Computed values

SrCu₆Ga₆ (Immm, no. 71) | r2SCAN | average Bader charge of Sr 1.26 e | average Bader charge of Cu -0.21 e | average Bader charge of Ga 0.00 e
Au₂NbAl (P4/mmm, no. 123) | r2SCAN | average Bader charge of Au -1.46 e | average Bader charge of Nb 1.08 e | average Bader charge of Al 1.84 e
calcium pyrotantalate (Ca₂Ta₂O₇) (Cmc2₁, no. 36) | r2SCAN | average Bader charge of Ca 1.64 e | average Bader charge of Ta 3.01 e | average Bader charge of O -1.33 e
Fe12As5 (R32) | r2SCAN | average Bader charge of Fe 0.34 e | average Bader charge of As -0.83 e
Ba₄InBi₄ (P4₂/nmc, no. 137) | r2SCAN+rVV10 | average Bader charge of Ba 1.29 e | average Bader charge of In 0.12 e | average Bader charge of Bi -1.32 e
Bi₁₄O₂₀(SeO₄) (P1, no. 1) | r2SCAN | average Bader charge of Bi 1.92 e | average Bader charge of Se 2.91 e | average Bader charge of O -1.24 e
Ba₂AlGe₂ (Ibam, no. 72) | r2SCAN | average Bader charge of Ba 1.22 e | average Bader charge of Al 1.40 e | average Bader charge of Ge -1.92 e
Ti₅ZnBi₃ (P6₃/mcm, no. 193) | r2SCAN | average Bader charge of Ti 1.03 e | average Bader charge of Zn -0.99 e | average Bader charge of Bi -1.38 e
SrPd₂Zn₃ (P6/mmm, no. 191) | r2SCAN | average Bader charge of Sr 1.36 e | average Bader charge of Pd -0.77 e | average Bader charge of Zn 0.06 e
BaMgAg₄In₂ (R3̄m, no. 166) | r2SCAN | average Bader charge of Ba 1.27 e | average Bader charge of Mg 1.56 e | average Bader charge of Ag -0.73 e | average Bader charge of In 0.04 e
MgNbRu₂ (P4/mmm, no. 123) | r2SCAN | average Bader charge of Mg 1.58 e | average Bader charge of Nb 1.25 e | average Bader charge of Ru -1.41 e
ordered Ba₁.₅Sr₁.₅Ag₂ (Amm2, no. 38) | r2SCAN | average Bader charge of Ba 1.01 e | average Bader charge of Sr 0.83 e | average Bader charge of Ag -1.38 e
Cs2TaBr5Cl (I4mm) | r2SCAN+rVV10 | average Bader charge of Cs 0.86 e | average Bader charge of Ta 2.10 e | average Bader charge of Br -0.63 e | average Bader charge of Cl -0.64 e
PbIn₂GaBr₅ (Cmc2₁, no. 36) | r2SCAN+rVV10 | average Bader charge of Pb 1.15 e | average Bader charge of In 0.71 e | average Bader charge of Ga 0.65 e | average Bader charge of Br -0.64 e
TaV₅W₆ (Immm, no. 71) | r2SCAN | average Bader charge of Ta 0.53 e | average Bader charge of V 0.76 e | average Bader charge of W -0.72 e
Y2ScIr2 (C2/m) | r2SCAN | average Bader charge of Y 1.63 e | average Bader charge of Sc 1.44 e | average Bader charge of Ir -2.35 e